compound, space group, case, functional, remark, ΔV on adding one He atom [Å^3]
tetragonal Na₃CrO₄ (sodium chromium oxide), P4̄2m, helium at an interstitial site (Heᵢ), r2SCAN, in a cell of 16 atoms, 3.4